Calculated properties

BaCaHg4 [P6/mmm], (10-12) surface
functional: DFT-r2SCAN
work function: 3.0 eV